First-principles data

[RPBE on rescaled r²SCAN geometries] NiSi2 in Fm-3m, free-standing 0.62 nm thick (111) film, 6 atomic layers, both faces Si-terminated and cut 0.78 Å above the next Ni layer, with 8 H atoms/nm² adsorbed in an ordered layer on the top face: density of states at the Fermi level (per atom of the conductor) = 0.580 states/(eV atom)
[r2SCAN] zinc-blende GaAs in F-43m, O on As's site next to interstitial H, charge 0, atom: Ga with 1 O at 1.99 Å and 3 As at 2.44 to 2.52 Å, 2.0 Å from the defect: Bader charge of Ga (ground state) = 0.92 e, change in the Bader charge of Ga (from the perfect crystal) = 0.25 e
[r²SCAN+rVV10] GaN(0001), with OH on three in four of the top Ga atoms and H2O on the rest, reaction O-H* + Hf(NMe2)4 → O-Hf(NMe2)3* + HNMe2 (first ligand exchange), 1.05 nm² cell (remark: the polar slab has an unscreened field): zero-point correction to the activation barrier (from the adsorbed state) = -0.10 eV, zero-point correction to the transition-state energy (relative to the separated reactants) = -0.05 eV, zero-point correction to the adsorption energy before reaction = 0.04 eV
[PBEsol ΔSCF on r²SCAN+rVV10 geometries] bare wurtzite ZnO(10-10), surface Zn atom (bonded to 3 O; 0.3 Å below the surface's top heavy atom; one of 8 alike) (remark: its calibration, in a metal, may not carry over): core-level Zn 2p3/2 binding energy (from the vacuum level, calibrated to one measured line) = 1026.81 eV
[HSE06] ZrO₂ in the polar orthorhombic Pca2_1 structure with Ga replacing 3.12% and Sc replacing 3.12% of the cations, charge-balanced by vacancies on 1.56% of the O sites, stress-free, one quasi-random Zr30GaScO63 cell, single domain, axis 1 the long one and 3 along the polarization as counted from fluorite (remark: not checked against measurements): elastic constant C11 = 325 GPa, elastic constant C22 = 392 GPa, elastic constant C33 = 395 GPa, elastic constant C23 = 130 GPa, elastic constant C13 = 96 GPa, elastic constant C12 = 126 GPa
[HSE06 on r²SCAN+rVV10 geometries] isolated slab with 7 metal-atom layers built from bulk ferroelectric Pca21 HfO₂ in the (100) orientation, polar axis c, bare (remark: not checked against measurements): surface energy (mean of both faces) = 1.53 J/m2, energy relative to the bulk monoclinic (P21/c) phase = 416.6 meV per cation, energy of the crystal that it was cut from relative to the bulk monoclinic (P21/c) phase = 72.4 meV per cation, magnitude of the difference between its faces' vacuum levels = 0.01 eV
[HSE06 (partly with r²SCAN force constants) + T-matrix and Boltzmann transport] diamond cubic Si in Fd-3m, interstitial Li, charge +1, no free-carrier scattering, 1e20 defects/cm³ (remark: the same calculation in r2SCAN missed its lab check on dopants that give free carriers): lattice thermal conductivity at 300 K (free paths limited by boundaries to 20 nm) = 15.5 W/(m K), lattice thermal conductivity at 300 K (free paths limited by boundaries to 100 nm) = 36.6 W/(m K), lattice thermal conductivity at 300 K (free paths limited by boundaries to 1000 nm) = 75.2 W/(m K)
[r²SCAN+rVV10] Fe-substituted Pbca Hf₀.₅Zr₀.₅O₂ (antipolar orthorhombic), Fe/(all cations) = 12.5%, compensating O vacancy site fraction = 3.12%, stress-free, one quasi-random Hf14Zr14Fe4O62 cell (remark: not checked against measurements): shortest edge of the pseudocubic cell = 5.016 Å, middle edge of the pseudocubic cell = 5.029 Å, longest edge of the pseudocubic cell = 5.201 Å
[rev-vdW-DF2] cyclo[C(CHCH₃)CHCHCHCH]_ads → cyclo[C(CHCH₂)CHCHCHCH]_ads + H_ads at the Al/Co-terminated CoAl(110) surface: C-H distance in the transition state (breaking bond) = 1.43 Å, magnitude of the transition state's imaginary frequency (rigid slab) = 810 cm-1, net Bader charge on the adsorbate in the transition state = -1.13 e, zero-point correction to the forward barrier = -0.15 eV
[r²SCAN + SOC] KAu₄Sn₆ in #70, r2SCAN structure, axes a < b < c: product ρλ of resistivity and mean free path (constant mean free path, along a) = 22.7 ×10⁻¹⁶ Ω m², product ρλ of resistivity and mean free path (constant mean free path, along b) = 22.3 ×10⁻¹⁶ Ω m², product ρλ of resistivity and mean free path (constant mean free path, along c) = 65.8 ×10⁻¹⁶ Ω m², product ρλ of resistivity and mean free path (constant mean free path, from the conductivity's mean over directions) = 28.8 ×10⁻¹⁶ Ω m²
[ωB97M-V/SMD//B3LYP-D4] TS2 for cleavage of the Si–O bond of the SiO₂ model cluster Si(OH)F₂-OSiH₃ by H₃PO₄ in water, 3 further explicit waters, etchant at 1 mol/L, associative path; at this point: H transfer: Si-O Wiberg bond order (bond to the leaving group) = 0.45, intrinsic atomic orbital charge on the central Si = 1.98 e, intrinsic atomic orbital charge on the leaving O = -0.89 e
[r²SCAN+rVV10] amorphous RuO₂ film on Ru(0001) bearing 3.8 OH/nm² (model of the native oxide on Ru), reaction [C4H12NSi]* + Ru(tmm)(CO)3 → [C4H12NSi]Ru(tmm)(CO)2* + CO (Ru(tmm)(CO)3 = tricarbonyl(trimethylenemethane)ruthenium) at a full inhibitor layer of bis(dimethylamino)dimethylsilane (bound by SiMe2(NMe2)2 + H* → SiC4H12N* + C2H7N; 1.9 per nm²), less one molecule per cell,, 1.57 nm² cell (remark: not checked against measurements; one patch of a glass that a learned potential made; the separated products may be too high): reaction energy (from the separated reactants to the separated products) = 1.03 eV
[HSE06 on r²SCAN geometries] a-In–Ga–Zn–O with cation ratio In:Ga:Zn = 1:2:1, O atom (bonded to 2 In and 1 Zn at 1.93 to 2.12 Å), defect-free, quenched sample 2 (remark: such values missed their lab check; a learned potential made the glass): quadrupole coupling C_Q of ¹⁷O = 4.44 MHz
[ωB97X-D3(BJ)] gaseous CHBr2, name: dibromomethyl radical: zero-point energy = 0.401 eV
[r2SCAN] elemental ruthenium in #194, B interstitial defect, under 1 bar each of B2H6 and H2, if no compound forms (remark: this method missed its lab check on heats of solution): log10 of the solubility in B atoms per host atom (100 °C) = -7.3
[r²SCAN+rVV10//rev-vdW-DF2] MoF6 adsorbed on Si-terminated hexagonal MoSi2(10-11) (remark: the same calculation in rev-vdW-DF2 missed its lab check; the surface itself rearranges): adsorption energy (negative if bound) = -2.67 eV, formation energy (against Mo(s), HF(g) and H2(g)) = -4.21 eV
[RPBE//rev-vdW-DF2] the reaction Ru(CH3C(CH2)C(CH2)CH2)* → Ru* + CH3C(CH2)C(CH2)CH2* on Al-terminated RuAl(100) (remark: DFT didn't follow the whole path): activation barrier from the adsorbed reactant = 1.32 eV
[HSE06] an O vacancy in amorphous In-Zn oxide (In:Zn = 2:1), 168-atom sample no. 4 (remark: a learned potential made the glass; not checked against measurements; the RPA puts such levels lower in energy): transition level below conduction band (+2/0, between each charge's most stable site) = -0.67 eV
[harmonic transition-state theory on optB88-vdW//rev-vdW-DF2] N₂_ads → 2 N_ads on Ir(111) (NH precoverage = 3.9 nm⁻²), 1.03 nm² cell (remark: the same calculation in rev-vdW-DF2 missed its lab check on clean surfaces' barriers; the barrier may be far too high, as the path may not begin at the reactant's lowest pose; counts from the reactant's rearranged layer; the top may be too high, as its layer is in a higher form than the reactant's; the search may have missed a lower arrangement of the layer): log10 of the reaction probability per collision from the gas (300 °C, if the layer doesn't block it) = -24.9
[LC-ωPBE-D3(BJ)/SMD//B3LYP-D4] aqueous cleavage of the Si-N bond of Si(OSi(OH)3)(OH)2-NHSiH3 (a cluster model of nitride with silica on it) by acid hydrolysis with H3O⁺, 3 further explicit waters, etchant at 1 mol/L, associative path (remark: this method missed its lab check; in ωB97M-V/SMD it lies below a neighboring minimum, so is no barrier from that side): Gibbs energy of the second transition state relative to the separated reactants (H transfer, 25 °C) = 26.3 kJ/mol
[r2SCAN] a-In–Ga–Zn–O with cation ratio In:Ga:Zn = 1:3:6, O atom (bonded to 2 Ga and 1 Zn; 3.78 Å from the defect) at an O vacancy holding two H (charge +2; as one H on metal and a hydroxyl; the missing O was bonded to 1 Ga and 3 Zn; nearest metals Ga at 1.7 Å, Zn at 2.0 Å, Zn at 2.1 Å, Zn at 2.4 Å and Ga at 3.3 Å) (remark: not checked against measurements; a learned potential made the glass; includes a lasting rearrangement of the glass; without the cell's charged background, about 0.2 eV higher per unit of positive charge; with the core hole its sign may differ): initial-state O 1s binding-energy shift (relative to its element's mean in the defect-free film) = -0.22 eV, initial-state O 1s binding-energy shift (relative to the same atom without the defect) = 0.06 eV
[r2SCAN] a Ge dangling bond (backed by three Ge) with added H near the interface of Al2O3 on Ge(001), 0.3 Å into the Ge from interface 1, the upper (001) face of Ge against Al2O3 (remark: one site in one model; includes a wider rearrangement of the stack; a lower structure may be missing; not checked against measurements): passivation reaction energy (negative if exothermic) exchanging atoms with H2 molecules (Fermi level at mid-gap of Ge) = 0.61 eV
[r²SCAN+rVV10] HfO₂:Nd (Pca2₁, 12.5% cation-site substitution, 3.12% of O sites vacant for charge balance), stress-free, one quasi-random Hf28Nd4O62 cell (remark: the polar phase is strongly distorted): effective coordination number of Nd = 7.2, mean bond length of Nd = 2.383 Å, effective coordination number of Hf = 6.5, mean bond length of Hf = 2.129 Å, effective coordination number of O = 3.3, mean bond length of O = 2.145 Å
[r²SCAN-D4//ωB97X-D3(BJ)] gas-phase MoHCl fragmenting into MoH and atomic chlorine (remark: not checked against measurements): bond dissociation energy at 0 K = 3.91 eV